Relaxed structures from a DFT study of these cases:
- tricarbonyl(trimethylenemethane)ruthenium adsorbed on a full inhibitor layer of (dimethylamino)trimethylsilane (bound by SiMe3(NMe2) + H* → SiC3H9* + C2H7N; 2.8 per nm²) on wurtzite CoO(0001) with 5.7 bridging OH per nm² (a model of cobalt's native oxide)
- the reaction Ru(tmm)(CO)3 → C7H5O3Ru* + H* (by C-H scission, and then H2O leaves to the gas; Ru(tmm)(CO)3 = tricarbonyl(trimethylenemethane)ruthenium) at a full inhibitor layer of (dimethylamino)trimethylsilane (bound by SiMe3(NMe2) + H* → SiC3H9* + C2H7N; 2.8 per nm²) on wurtzite CoO(0001) with 5.7 bridging OH per nm² (a model of cobalt's native oxide)
- the reaction Ru(tmm)(CO)3 → Ru(tmm)(CO)2* + CO (Ru(tmm)(CO)3 = tricarbonyl(trimethylenemethane)ruthenium) at a full inhibitor layer of (dimethylamino)trimethylsilane (bound by SiMe3(NMe2) + H* → SiC3H9* + C2H7N; 2.8 per nm²) on wurtzite CoO(0001) with 5.7 bridging OH per nm² (a model of cobalt's native oxide)
- the reaction O-H* + Ru(tmm)(CO)3 → O-Ru(CO)3(tmm·H)* (Ru(tmm)(CO)3 = tricarbonyl(trimethylenemethane)ruthenium) at a full inhibitor layer of (dimethylamino)trimethylsilane (bound by SiMe3(NMe2) + H* → SiC3H9* + C2H7N; 2.8 per nm²) on wurtzite CoO(0001) with 5.7 bridging OH per nm² (a model of cobalt's native oxide)
- tricarbonyl(trimethylenemethane)ruthenium adsorbed on a full inhibitor layer of (dimethylamino)trimethylsilane (bound by SiMe3(NMe2) + H* → SiC3H9* + C2H7N; 2.8 per nm²), less one molecule per cell, on wurtzite CoO(0001) with 5.7 bridging OH per nm² (a model of cobalt's native oxide)
- the reaction Ru(tmm)(CO)3 → C7H5O3Ru* + H* (by C-H scission, and then H2O leaves to the gas; Ru(tmm)(CO)3 = tricarbonyl(trimethylenemethane)ruthenium) at a full inhibitor layer of (dimethylamino)trimethylsilane (bound by SiMe3(NMe2) + H* → SiC3H9* + C2H7N; 2.8 per nm²), less one molecule per cell, on wurtzite CoO(0001) with 5.7 bridging OH per nm² (a model of cobalt's native oxide)
- the reaction O-H* + Ru(tmm)(CO)3 → O-Ru(CO)3(tmm·H)* (Ru(tmm)(CO)3 = tricarbonyl(trimethylenemethane)ruthenium) at a full inhibitor layer of (dimethylamino)trimethylsilane (bound by SiMe3(NMe2) + H* → SiC3H9* + C2H7N; 2.8 per nm²), less one molecule per cell, on wurtzite CoO(0001) with 5.7 bridging OH per nm² (a model of cobalt's native oxide)
- the reaction Ru(tmm)(CO)3 → Ru(tmm)(CO)2* + CO (Ru(tmm)(CO)3 = tricarbonyl(trimethylenemethane)ruthenium) at a full inhibitor layer of (dimethylamino)trimethylsilane (bound by SiMe3(NMe2) + H* → SiC3H9* + C2H7N; 2.8 per nm²), less one molecule per cell, on wurtzite CoO(0001) with 5.7 bridging OH per nm² (a model of cobalt's native oxide)

They can include metastable forms and reference structures, such as a clean host or a free molecule. Learned potentials proposed many of the starting structures, and made any amorphous part.

A slab (C19Co48H54O59RuSi4), relaxed in r2SCAN+rVV10 with the first 40 atoms held:
185
Lattice="12.7368 0 0 -6.3684 11.0304 0 0 0 30" pbc="T T F"
H 1.754 0.906 6
H 8.122 0.905 6.001
H 0.161 3.662 6
H 6.529 3.664 6.001
H -1.429 6.42 6.001
H 4.937 6.42 6
H -3.023 9.176 6.001
H 3.343 9.177 6.001
O 1.616 0.841 6.953
O 7.983 0.842 6.953
O 4.662 0.851 7.036
O 11.029 0.853 7.035
O 0.023 3.599 6.952
O 3.07 3.609 7.035
O 6.391 3.6 6.953
O 9.437 3.61 7.036
O -1.568 6.356 6.953
O 1.477 6.366 7.035
O 4.799 6.357 6.953
O 7.845 6.368 7.035
O -3.161 9.113 6.953
O -0.115 9.124 7.035
O 3.206 9.114 6.953
O 6.253 9.125 7.036
Co -0.131 1.685 7.573
Co 6.237 1.686 7.574
Co -1.722 4.443 7.574
Co 4.645 4.444 7.575
Co -3.314 7.199 7.574
Co 3.053 7.201 7.575
Co -4.906 9.958 7.574
Co 1.461 9.959 7.574
Co 3.227 1.888 7.74
Co 9.595 1.89 7.74
Co 1.635 4.645 7.739
Co 8.002 4.647 7.74
Co 0.044 7.403 7.741
Co 6.411 7.405 7.74
Co -1.549 10.16 7.74
Co 4.818 10.162 7.739
O 6.379 1.826 9.503
O -0.072 1.86 9.531
O -1.622 4.585 9.514
O 4.718 4.576 9.52
O -3.251 7.335 9.531
O 3.136 7.361 9.539
O 1.569 10.075 9.507
O -4.832 10.169 9.517
O 3.173 1.833 9.706
O 9.538 1.861 9.688
O 1.601 4.602 9.724
O 7.962 4.65 9.686
O 0.009 7.34 9.689
O 6.384 7.357 9.706
O -1.613 10.103 9.667
O 4.785 10.102 9.693
Co 6.342 3.679 10.121
Co -3.263 9.191 10.131
Co 7.938 0.863 10.185
Co 1.499 0.955 10.224
Co -0.06 3.682 10.234
Co -1.646 6.419 10.157
Co 4.732 6.423 10.151
Co 3.141 9.197 10.228
Co 4.813 0.924 10.284
Co 11.124 0.924 10.338
Co 9.547 3.721 10.343
Co -0.003 9.209 10.309
Co 3.193 3.676 10.379
Co 1.596 6.456 10.387
Co 7.962 6.455 10.449
Co 6.393 9.213 10.357
O 6.355 3.569 12.026
O -3.284 9.153 12.047
O 8.02 0.671 12.106
O -1.613 6.348 12.08
O 4.713 6.308 12.081
O 4.897 0.898 12.236
O 1.439 1.015 12.183
O -0.058 3.685 12.178
O -0.029 9.24 12.234
O 3.176 9.222 12.168
O 11.048 0.883 12.298
O 9.499 3.742 12.284
O 6.46 9.203 12.318
O 3.208 3.6 12.395
O 1.566 6.491 12.403
O 7.947 6.418 12.451
Co 6.539 1.782 12.681
Co 3.184 1.68 12.756
Co 9.422 1.84 12.772
Co 4.88 4.532 12.822
Co 1.56 4.572 12.835
Co -3.128 7.375 12.768
Co 3.261 7.397 12.78
Co -4.702 10.202 12.823
Co -1.642 4.613 12.946
Co 6.25 7.297 12.92
Co -0.147 7.398 12.853
Co -1.695 10.064 12.947
Co -0.115 1.912 12.967
Co 1.591 9.984 13.041
Co 4.763 10.056 12.981
Co 7.807 4.507 13.098
O 7.904 2.554 14.001
O -1.737 8.229 13.996
O 4.736 8.158 14.028
O -3.226 11.024 14.082
O 6.162 5.086 14.269
H 0.73 3.292 14.834
O 1.034 4.228 14.752
O -1.36 5.062 14.802
H 1.609 6.766 14.844
C -0.799 1.778 14.853
H 11.01 2.366 14.923
H 0.129 4.691 14.852
O 1.556 9.701 14.908
C 11.676 0.383 15.025
H 5.667 1.647 14.965
H 7.816 2.431 14.95
H -1.787 8.143 14.952
H 4.671 8.084 14.984
H 3.202 2.841 15.104
H -5.315 10.951 15.071
H -0.28 10.961 15.158
H -0.062 6.979 15.336
C 6.446 10.595 15.375
H 9.572 0.594 15.529
H 3.308 4.831 15.52
H 3.582 6.554 15.472
H 6.34 9.524 15.489
Si 3.636 0.475 15.597
C 5.477 0.745 15.558
C 4.081 10.996 15.629
H 8.529 4.442 15.741
C 0.969 7.057 15.681
H 7.034 7.445 15.746
H 3.871 9.948 15.747
H 1.787 2.068 15.825
Si 5.731 5.311 15.847
C 2.873 2.14 15.88
C 3.903 5.635 15.955
H -3.24 7.25 16.077
H 9.455 3.024 16.246
Si 1.405 8.779 16.226
Si -1.944 5.133 16.323
H 1.114 6.297 16.447
C 9.268 4.078 16.461
C 6.687 6.771 16.536
H 5.849 0.947 16.565
H -2.971 9.295 16.741
H 3.121 2.586 16.843
H 6.881 3.246 16.792
C -2.498 6.86 16.778
H -1.648 7.542 16.836
H 5.126 3.165 16.91
C -3.267 10.324 16.932
C 5.983 3.833 16.969
H 3.601 5.706 17.005
H 3.845 8.283 16.951
Ru 11.971 0.711 17.077
H 7.57 6.447 17.087
H -0.854 9.563 17.055
H -4.35 10.333 17.056
H 0.084 3.973 17.242
H 6.077 7.352 17.234
C 2.897 8.624 17.372
H 8.83 4.148 17.457
C 0.14 9.4 17.462
C -0.668 4.665 17.618
H -2.959 6.868 17.771
H 3.085 9.564 17.894
H 0.47 10.342 17.909
H -2.821 10.622 17.885
C 0.708 1.503 18.014
H 6.038 4.198 18.001
H -0.153 5.554 17.987
C 10.685 1.641 18.146
H 2.617 7.885 18.131
C 5.652 10.255 18.242
H 0.053 8.672 18.275
H -1.154 4.2 18.479
O 1.514 1.937 18.701
O 9.879 2.055 18.847
O 5.767 9.366 18.955

A slab (C19Co48H54O59RuSi4), relaxed in r2SCAN+rVV10 with the first 40 atoms held:
185
Lattice="12.7368 0 0 -6.3684 11.0304 0 0 0 30" pbc="T T F"
H 1.754 0.906 6
H 8.122 0.905 6.001
H 0.161 3.662 6
H 6.529 3.664 6.001
H -1.429 6.42 6.001
H 4.937 6.42 6
H -3.023 9.176 6.001
H 3.343 9.177 6.001
O 1.616 0.841 6.953
O 7.983 0.842 6.953
O 4.662 0.851 7.036
O 11.029 0.853 7.035
O 0.023 3.599 6.952
O 3.07 3.609 7.035
O 6.391 3.6 6.953
O 9.437 3.61 7.036
O -1.568 6.356 6.953
O 1.477 6.366 7.035
O 4.799 6.357 6.953
O 7.845 6.368 7.035
O -3.161 9.113 6.953
O -0.115 9.124 7.035
O 3.206 9.114 6.953
O 6.253 9.125 7.036
Co -0.131 1.685 7.573
Co 6.237 1.686 7.574
Co -1.722 4.443 7.574
Co 4.645 4.444 7.575
Co -3.314 7.199 7.574
Co 3.053 7.201 7.575
Co -4.906 9.958 7.574
Co 1.461 9.959 7.574
Co 3.227 1.888 7.74
Co 9.595 1.89 7.74
Co 1.635 4.645 7.739
Co 8.002 4.647 7.74
Co 0.044 7.403 7.741
Co 6.411 7.405 7.74
Co -1.549 10.16 7.74
Co 4.818 10.162 7.739
O 6.38 1.826 9.507
O -0.085 1.864 9.53
O -1.619 4.583 9.513
O 4.715 4.586 9.522
O -3.24 7.337 9.523
O 3.119 7.357 9.542
O 1.569 10.082 9.508
O -4.834 10.155 9.517
O 3.172 1.841 9.704
O 9.534 1.853 9.693
O 1.596 4.615 9.73
O 7.969 4.645 9.683
O 0.021 7.35 9.689
O 6.381 7.353 9.702
O -1.606 10.11 9.669
O 4.795 10.105 9.694
Co 6.342 3.682 10.104
Co -1.633 6.423 10.139
Co -3.254 9.189 10.124
Co 7.935 0.861 10.202
Co 1.494 0.952 10.189
Co -0.058 3.683 10.24
Co 4.722 6.439 10.16
Co 3.146 9.196 10.213
Co 4.808 0.93 10.287
Co 9.553 3.715 10.34
Co 0.002 9.213 10.318
Co 11.12 0.921 10.354
Co 3.187 3.686 10.377
Co 1.59 6.463 10.428
Co 7.967 6.459 10.431
Co 6.391 9.201 10.368
O 6.367 3.594 12.017
O -3.268 9.13 12.04
O 7.99 0.675 12.134
O 1.427 0.99 12.142
O -1.579 6.347 12.056
O 4.681 6.351 12.084
O 3.179 9.237 12.144
O 4.878 0.907 12.24
O -0.052 3.676 12.186
O -0.03 9.247 12.245
O 11.039 0.882 12.321
O 9.515 3.73 12.286
O 6.45 9.159 12.328
O 3.205 3.6 12.395
O 7.976 6.422 12.415
O 1.549 6.494 12.457
Co 3.153 1.678 12.742
Co 6.512 1.805 12.673
Co 9.405 1.84 12.783
Co 4.885 4.564 12.753
Co -3.101 7.35 12.761
Co 3.232 7.43 12.839
Co -4.718 10.172 12.779
Co -1.63 4.623 12.934
Co 1.554 4.572 12.867
Co -0.152 7.408 12.895
Co -1.707 10.05 12.93
Co -0.094 1.897 12.957
Co 6.257 7.258 12.999
Co 1.606 9.977 13.047
Co 4.762 10.043 12.976
Co 7.826 4.531 13.066
O 7.86 2.582 14.001
O -1.719 8.185 14.017
O -3.291 11.01 14.028
O 4.721 8.187 14.054
O 6.204 5.303 14.195
H 3.37 4.742 14.714
H 5.836 1.185 14.829
O 0.992 4.282 14.79
O -1.384 5.174 14.78
O 1.78 9.278 14.81
C -0.702 1.759 14.861
H 11.103 2.338 14.935
H 0.7 3.343 14.887
H 0.089 4.748 14.864
C 11.773 0.364 15.045
H 7.806 2.501 14.957
H -1.724 8 14.961
H 4.51 8.155 14.991
H 3.409 2.762 15.139
H -0.448 10.469 15.074
H -5.232 10.914 15.091
H 3.323 6.426 15.202
C 6.53 10.57 15.4
Si 3.623 0.354 15.547
C 5.478 0.363 15.459
H 9.683 0.612 15.544
C 3.693 5.44 15.491
H 6.411 9.5 15.508
Si 5.544 5.311 15.714
C 4.178 11 15.659
H 8.559 4.202 15.754
H 3.964 9.954 15.804
H 1.94 2.107 15.858
C 3.03 2.074 15.9
H -3.617 6.966 15.999
H 5.615 2.845 16.074
H 9.604 2.824 16.148
H -0.106 7.437 16.225
Si -2.006 5.101 16.288
H 6.257 7.659 16.296
C 9.354 3.849 16.416
H 3.142 5.133 16.382
H -3.304 9.152 16.434
Si 1.596 9.182 16.418
H 5.889 0.519 16.456
H -0.874 8.984 16.636
C 5.857 3.73 16.658
H 7.924 0.687 16.797
C -2.908 6.662 16.776
C 6.217 6.683 16.783
C -0.016 8.343 16.83
C -3.298 10.164 16.837
H 3.342 2.46 16.87
H 6.884 3.641 17.005
H -2.249 7.493 17.001
H 3.905 8.208 17.006
Ru 12.077 0.716 17.095
H 7.229 6.445 17.107
H 2.604 7.044 17.225
H -4.304 10.365 17.201
H -0.141 3.835 17.332
C 2.86 8.099 17.302
H 8.961 3.848 17.435
C 1.664 10.809 17.39
H 5.213 3.719 17.543
C -0.639 4.786 17.524
H 0.122 5.567 17.479
H -3.483 6.472 17.687
H 5.605 6.785 17.682
H -2.622 10.178 17.696
H -0.058 8.044 17.881
H 2.61 10.886 17.928
C 0.855 1.443 18.016
H 0.868 10.814 18.142
C 10.925 1.77 18.208
C 5.619 10.263 18.262
H 2.82 8.363 18.364
H -1.035 4.763 18.543
O 1.679 1.844 18.704
O 10.259 2.289 18.982
O 5.605 9.373 18.983

A slab (C19Co48H52O58RuSi4), relaxed in r2SCAN+rVV10 with the first 40 atoms held:
182
Lattice="12.7368 0 0 -6.3684 11.0304 0 0 0 30" pbc="T T F"
H 1.754 0.906 6
H 8.122 0.905 6.001
H 0.161 3.662 6
H 6.529 3.664 6.001
H -1.429 6.42 6.001
H 4.937 6.42 6
H -3.023 9.176 6.001
H 3.343 9.177 6.001
O 1.616 0.841 6.953
O 7.983 0.842 6.953
O 4.662 0.851 7.036
O 11.029 0.853 7.035
O 0.023 3.599 6.952
O 3.07 3.609 7.035
O 6.391 3.6 6.953
O 9.437 3.61 7.036
O -1.568 6.356 6.953
O 1.477 6.366 7.035
O 4.799 6.357 6.953
O 7.845 6.368 7.035
O -3.161 9.113 6.953
O -0.115 9.124 7.035
O 3.206 9.114 6.953
O 6.253 9.125 7.036
Co -0.131 1.685 7.573
Co 6.237 1.686 7.574
Co -1.722 4.443 7.574
Co 4.645 4.444 7.575
Co -3.314 7.199 7.574
Co 3.053 7.201 7.575
Co -4.906 9.958 7.574
Co 1.461 9.959 7.574
Co 3.227 1.888 7.74
Co 9.595 1.89 7.74
Co 1.635 4.645 7.739
Co 8.002 4.647 7.74
Co 0.044 7.403 7.741
Co 6.411 7.405 7.74
Co -1.549 10.16 7.74
Co 4.818 10.162 7.739
O 6.349 1.841 9.512
O -0.084 1.887 9.542
O -1.614 4.605 9.527
O 4.747 4.583 9.522
O -3.25 7.312 9.549
O 3.156 7.346 9.525
O 1.555 10.05 9.507
O -4.825 10.196 9.516
O 3.14 1.81 9.706
O 9.508 1.817 9.669
O 7.95 4.656 9.672
O -0.02 7.337 9.676
O 6.384 7.338 9.711
O -1.664 10.108 9.659
O 4.796 10.1 9.673
O 1.571 4.577 9.752
Co 7.896 0.848 10.161
Co 6.358 3.684 10.183
Co -1.651 6.423 10.244
Co 4.733 6.42 10.21
Co -3.29 9.168 10.154
Co 3.159 9.183 10.184
Co 4.791 0.92 10.285
Co 11.117 0.918 10.31
Co 1.46 0.963 10.275
Co -0.103 3.677 10.306
Co 3.217 3.663 10.308
Co 9.532 3.698 10.263
Co 1.588 6.48 10.327
Co -0.053 9.204 10.271
Co 6.405 9.207 10.312
Co 7.961 6.436 10.489
O 7.957 0.656 12.089
O 6.468 3.625 12.086
O 4.663 6.315 12.138
O -3.338 9.125 12.072
O 3.223 9.213 12.103
O 4.876 0.932 12.241
O 1.35 1.097 12.244
O 9.514 3.631 12.169
O -1.521 6.388 12.171
O -0.152 9.272 12.183
O 11.055 0.856 12.255
O 3.25 3.611 12.34
O -0.084 3.722 12.322
O 1.558 6.482 12.314
O 6.47 9.234 12.266
Co 1.607 4.597 12.518
O 7.916 6.401 12.486
Co 3.154 1.706 12.703
Co 6.53 1.817 12.705
Co 9.425 1.777 12.735
Co -3.139 7.341 12.843
Co 6.247 7.34 12.812
Co 1.567 9.926 12.812
Co -4.725 10.256 12.789
Co 4.958 4.535 12.853
Co -1.743 4.622 12.928
Co 3.18 7.421 12.937
Co 4.777 10.042 12.941
Co -1.77 10.092 12.944
Co -0.059 7.461 12.989
Co -0.235 1.939 13.12
Co 7.974 4.444 13.295
O 7.962 2.44 14.035
O 4.796 8.169 14.004
O -1.781 8.274 14.037
O 3.082 0.031 14.078
O 1.635 8.565 14.257
O 6.062 4.769 14.483
O 9.812 5.035 14.452
H 3.221 4.796 14.655
H 2.644 2.941 14.817
H 0.999 5.874 14.78
C 11.533 1.636 14.859
H 10.585 2.189 14.95
C 11.349 0.229 15.03
H 7.857 2.355 14.986
H 3.31 6.529 14.958
H 4.819 8.117 14.962
H -1.923 8.24 14.987
H 5.824 0.529 15.052
H 5.322 2.223 15.118
H -5.608 10.975 15.089
H -0.601 6.429 15.289
C 3.517 5.55 15.391
C 6.188 10.532 15.392
H 9.241 0.303 15.546
H 1.271 2.081 15.51
H 6.193 9.457 15.492
Si 3.381 0.724 15.555
C 5.188 1.241 15.586
C 2.34 2.276 15.633
C 0.459 6.423 15.558
C 3.783 10.75 15.648
H 6.691 7.345 15.747
H 3.637 9.684 15.725
Si 1.199 8.132 15.778
Si 5.313 5.266 15.852
H -0.842 9.595 15.945
Si -2.912 5.072 16.089
H -3.774 7.443 16.075
H 7.531 4.075 16.173
H 2.855 5.424 16.248
H -0.649 3.942 16.331
H 0.553 5.826 16.461
C 6.193 6.775 16.535
H 5.571 1.313 16.606
H 2.475 2.836 16.559
H 8.795 2.933 16.641
C -0.001 9.317 16.573
C 8.459 3.971 16.727
C -3.112 6.841 16.701
H -2.132 7.327 16.744
H 3.524 7.726 16.806
H 0.523 10.237 16.844
H -2.817 9.669 16.91
C -1.4 4.393 16.98
H -4.435 10.358 17.019
C -3.372 10.604 16.969
Ru 11.616 0.542 17.093
H 4.456 3.28 17.124
H 5.541 7.443 17.101
C 2.532 8.052 17.109
H 6.968 6.451 17.231
C 5.128 4.111 17.325
H -0.389 8.891 17.504
H -0.926 5.158 17.594
H 2.635 9.018 17.607
H -1.737 3.61 17.658
H 6.05 3.713 17.741
H -3.505 6.87 17.722
H 8.264 4.146 17.788
H 3.267 0.055 17.913
C 0.307 1.508 17.931
H 2.191 7.338 17.867
H 4.652 4.719 18.103
C 10.281 1.368 18.188
C 5.367 10.095 18.264
O 1.092 2.084 18.535
O 9.466 1.714 18.917
O 5.475 9.211 18.986

A slab (C16Co48H46O59RuSi3), relaxed in r2SCAN+rVV10 with the first 40 atoms held:
173
Lattice="12.7368 0 0 -6.3684 11.0304 0 0 0 27.5" pbc="T T F"
H 1.754 0.906 6
H 8.122 0.905 6.001
H 0.161 3.662 6
H 6.529 3.664 6.001
H -1.429 6.42 6.001
H 4.937 6.42 6
H -3.023 9.176 6.001
H 3.343 9.177 6.001
O 1.616 0.841 6.953
O 7.983 0.842 6.953
O 4.662 0.851 7.036
O 11.029 0.853 7.035
O 0.023 3.599 6.952
O 3.07 3.609 7.035
O 6.391 3.6 6.953
O 9.437 3.61 7.036
O -1.568 6.356 6.953
O 1.477 6.366 7.035
O 4.799 6.357 6.953
O 7.845 6.368 7.035
O -3.161 9.113 6.953
O -0.115 9.124 7.035
O 3.206 9.114 6.953
O 6.253 9.125 7.036
Co -0.131 1.685 7.573
Co 6.237 1.686 7.574
Co -1.722 4.443 7.574
Co 4.645 4.444 7.574
Co -3.314 7.199 7.574
Co 3.053 7.201 7.574
Co -4.906 9.958 7.574
Co 1.461 9.959 7.574
Co 3.227 1.888 7.74
Co 9.595 1.89 7.74
Co 1.635 4.645 7.739
Co 8.002 4.647 7.74
Co 0.044 7.403 7.741
Co 6.411 7.405 7.739
Co -1.549 10.16 7.74
Co 4.818 10.162 7.739
O -0.055 1.831 9.516
O 6.321 1.832 9.514
O -1.639 4.593 9.516
O 4.726 4.587 9.516
O -3.24 7.344 9.519
O 3.128 7.341 9.518
O -4.828 10.102 9.515
O 1.541 10.103 9.514
O 3.218 1.866 9.699
O 9.591 1.867 9.701
O 1.616 4.621 9.703
O 7.988 4.624 9.702
O 0.033 7.38 9.703
O 6.403 7.38 9.703
O -1.567 10.133 9.701
O 4.804 10.136 9.703
Co 1.563 0.926 10.105
Co 7.936 0.926 10.105
Co -0.033 3.679 10.128
Co 6.338 3.681 10.123
Co -1.624 6.445 10.116
Co 4.748 6.441 10.109
Co -3.219 9.195 10.129
Co 3.152 9.194 10.119
Co 4.79 0.94 10.404
Co 11.157 0.938 10.415
Co 3.192 3.701 10.409
Co 9.564 3.703 10.407
Co 1.599 6.453 10.417
Co 7.97 6.455 10.421
Co 0.009 9.216 10.411
Co 6.379 9.215 10.416
O 1.564 0.867 12.022
O 7.949 0.86 12.025
O 6.332 3.601 12.044
O -1.623 6.39 12.04
O 4.747 6.372 12.029
O -3.231 9.124 12.049
O 3.138 9.109 12.039
O -0.043 3.597 12.051
O 4.78 0.911 12.381
O 11.134 0.901 12.405
O 3.175 3.686 12.387
O 9.553 3.687 12.384
O 1.565 6.415 12.408
O 7.944 6.414 12.411
O 0.003 9.198 12.388
O 6.365 9.196 12.394
Co 0.056 1.814 12.749
Co 6.431 1.815 12.732
Co -1.536 4.612 12.722
Co 4.832 4.598 12.724
Co 3.226 7.326 12.734
Co -4.729 10.129 12.737
Co 1.652 10.121 12.73
Co -3.139 7.346 12.754
Co 3.057 1.78 13.027
Co 9.428 1.773 13.021
Co 1.437 4.525 13.043
Co 7.816 4.525 13.038
Co -0.139 7.296 13.036
Co 6.229 7.273 13.036
Co 4.628 10.035 13.026
Co -1.728 10.052 13.036
O 1.413 2.623 14.086
O 7.794 2.625 14.063
O 4.584 8.133 14.055
O -1.779 8.171 14.08
O -3.373 10.927 14.088
O 6.132 5.323 14.198
O -0.238 5.352 14.188
O 2.962 10.867 14.179
H 1.311 2.51 15.034
H 7.703 2.488 15.008
H 4.49 8.015 15.002
H -1.856 8.077 15.032
H -3.489 10.884 15.041
H -0.968 2.495 15.284
H 5.402 2.464 15.269
H 10.267 3.421 15.329
H 2.23 8.05 15.305
O 7.674 8.083 15.301
H 3.897 3.376 15.372
H 0.751 9.002 15.456
Si -0.558 4.938 15.74
Si 5.818 4.898 15.747
Si 2.721 10.471 15.75
C -1.488 3.305 15.805
C 4.892 3.262 15.819
C 1.757 8.862 15.868
H -2.589 6.357 16.026
H 3.786 6.304 16.072
H 5.106 9.746 16.103
H 7.117 0.899 16.211
C -4.703 8.73 16.176
H 1.795 4.24 16.283
H 8.166 4.166 16.289
C -1.667 6.192 16.591
C 4.727 6.16 16.61
C 4.369 10.346 16.644
C 8.098 0.742 16.667
H 8.635 1.694 16.708
C 7.409 4.81 16.741
C 1.028 4.873 16.736
H -1.156 7.149 16.736
H 5.227 7.129 16.707
H 11.163 0.316 16.764
H -1.657 2.985 16.838
H 7.849 5.808 16.814
H 1.445 5.881 16.816
H 4.752 2.924 16.851
H 1.643 8.533 16.906
O -1.23 10.208 16.909
O 1.078 1.435 16.984
C 1.512 0.4 17.214
C -2.331 10.042 17.174
H -1.955 5.824 17.581
H 4.47 5.822 17.619
H 4.248 9.913 17.642
H 7.919 0.426 17.699
Ru -4.143 9.728 17.708
H 7.226 4.449 17.758
H 0.85 4.506 17.751
H 8.563 7.043 18.679
H 6.387 8.213 18.691
C -3.713 7.961 19.022
C 6.9 9.103 19.035
H -2.674 7.889 19.319
H 6.27 9.928 19.342
C -4.534 8.974 19.608
C -3.866 10.21 19.879
H 1.917 0.026 20.216
H -2.834 10.184 20.205

A slab (C16Co48H46O59RuSi3), relaxed in r2SCAN+rVV10 with the first 40 atoms held:
173
Lattice="12.7368 0 0 -6.3684 11.0304 0 0 0 27.5" pbc="T T F"
H 1.754 0.906 6
H 8.122 0.905 6.001
H 0.161 3.662 6
H 6.529 3.664 6.001
H -1.429 6.42 6.001
H 4.937 6.42 6
H -3.023 9.176 6.001
H 3.343 9.177 6.001
O 1.616 0.841 6.953
O 7.983 0.842 6.953
O 4.662 0.851 7.036
O 11.029 0.853 7.035
O 0.023 3.599 6.952
O 3.07 3.609 7.035
O 6.391 3.6 6.953
O 9.437 3.61 7.036
O -1.568 6.356 6.953
O 1.477 6.366 7.035
O 4.799 6.357 6.953
O 7.845 6.368 7.035
O -3.161 9.113 6.953
O -0.115 9.124 7.035
O 3.206 9.114 6.953
O 6.253 9.125 7.036
Co -0.131 1.685 7.573
Co 6.237 1.686 7.574
Co -1.722 4.443 7.574
Co 4.645 4.444 7.574
Co -3.314 7.199 7.574
Co 3.053 7.201 7.574
Co -4.906 9.958 7.574
Co 1.461 9.959 7.574
Co 3.227 1.888 7.74
Co 9.595 1.89 7.74
Co 1.635 4.645 7.739
Co 8.002 4.647 7.74
Co 0.044 7.403 7.741
Co 6.411 7.405 7.739
Co -1.549 10.16 7.74
Co 4.818 10.162 7.739
O -0.055 1.825 9.517
O 6.322 1.835 9.514
O -1.642 4.593 9.515
O 4.725 4.589 9.516
O -3.241 7.346 9.518
O 3.13 7.342 9.519
O -4.83 10.102 9.515
O 1.542 10.104 9.515
O 3.216 1.868 9.699
O 9.592 1.868 9.701
O 1.619 4.622 9.702
O 7.986 4.627 9.702
O 0.035 7.38 9.702
O 6.403 7.384 9.703
O -1.568 10.134 9.7
O 4.804 10.136 9.704
Co 1.565 0.922 10.111
Co 7.936 0.927 10.105
Co -0.031 3.677 10.114
Co 6.337 3.684 10.123
Co -1.623 6.446 10.109
Co 4.749 6.441 10.111
Co -3.22 9.197 10.128
Co 3.154 9.194 10.12
Co 4.789 0.941 10.4
Co 11.155 0.937 10.42
Co 3.192 3.7 10.412
Co 9.56 3.704 10.406
Co 1.601 6.453 10.418
Co 7.969 6.457 10.421
Co 0.008 9.216 10.408
Co 6.379 9.217 10.421
O 1.573 0.853 12.028
O 7.95 0.859 12.026
O -0.04 3.587 12.035
O 6.335 3.602 12.046
O -1.617 6.388 12.032
O 4.759 6.373 12.033
O -3.229 9.124 12.048
O 3.143 9.105 12.042
O 4.781 0.913 12.377
O 11.127 0.896 12.411
O 3.183 3.683 12.389
O 9.549 3.686 12.382
O 1.572 6.415 12.407
O 7.947 6.418 12.411
O -0.001 9.195 12.386
O 6.368 9.199 12.4
Co 0.058 1.806 12.735
Co 6.432 1.816 12.729
Co -1.534 4.604 12.699
Co 4.836 4.6 12.73
Co -3.133 7.346 12.745
Co 3.236 7.323 12.735
Co 1.65 10.115 12.721
Co -4.722 10.121 12.76
Co 3.061 1.775 13.035
Co 9.422 1.772 13.025
Co 1.438 4.52 13.032
Co 7.813 4.53 13.042
Co -0.137 7.289 13.033
Co 6.238 7.283 13.039
Co 4.624 10.035 13.039
Co -1.729 10.054 13.03
O 1.411 2.623 14.066
O 7.792 2.626 14.065
O 4.594 8.137 14.065
O -1.77 8.164 14.078
O -3.357 10.921 14.102
O -0.226 5.329 14.169
O 6.142 5.334 14.204
O 2.944 10.847 14.19
H 1.291 2.503 15.011
H 7.701 2.494 15.012
H -1.903 8.038 15.02
H 4.505 8.012 15.012
H -3.423 10.846 15.06
H -1.075 2.467 15.186
H 2.177 7.997 15.248
H 5.388 2.487 15.302
H 10.201 3.459 15.251
H 3.889 3.416 15.353
H 0.689 8.937 15.382
O 7.866 8.059 15.474
C -1.562 3.285 15.725
Si -0.57 4.882 15.705
Si 2.636 10.426 15.741
C 4.872 3.299 15.824
Si 5.826 4.922 15.757
C 1.69 8.801 15.811
H -2.579 6.334 16.017
H 6.969 0.79 16.082
H 3.801 6.337 16.099
H 8.194 4.231 16.236
H 5.02 9.778 16.174
H 1.773 4.153 16.272
C -4.614 8.767 16.338
C 7.912 0.646 16.619
C -1.645 6.16 16.559
C 4.748 6.189 16.626
H -1.093 7.102 16.65
H -1.611 9.77 16.578
H 8.405 1.616 16.738
H 10.988 2.946 16.749
C 0.999 4.775 16.726
H 5.252 7.155 16.731
C 4.241 10.327 16.711
O 0.802 1.474 16.793
C 7.408 4.783 16.758
H 1.417 5.779 16.838
H 1.564 8.459 16.845
H 10.989 0.307 16.884
H 4.412 0.504 16.946
H 4.707 2.989 16.862
H 7.809 5.776 16.977
C 1.286 0.483 17.104
C -2.097 10.496 17.222
H 7.659 0.288 17.622
H -1.906 5.827 17.567
H 4.501 5.848 17.636
H 7.227 4.284 17.714
H 0.8 4.385 17.728
H 4.098 9.851 17.685
Ru -4.213 9.963 17.781
H -2.173 8.028 18.263
C -2.309 10.169 18.599
C -2.627 8.802 18.865
C 7.072 9.385 18.885
H 3.391 1.142 19.098
C 3.286 0.09 19.333
O 6.237 9.026 19.579
H -2.915 8.523 19.871
H -3.374 10.884 20.349
